Calculations on R-3m PtCoO2(01-12) on F-43m AlSb(110) with r²SCAN+rVV10 (remark: this method failed a lab check: work of separation) yield a work of separation of 1.79 J m-2.